Calculated properties

Formula  Symmetry  Case  Method  Remark  Result
cubic InN  -  Ni(In) center, sublattice concentration 1/16  MS-B86bl  doubtful  net spin magnetisation per cell 0.002 Bohr magnetons; maximum local spin moment 0.001 Bohr magnetons
(11-20) ordered BeHg0.5Zn0.5Te2 surface  P3m1, no. 156  film 4.2 angstroms in thickness  HISS  -  calculated minimum direct band gap 3.594 eV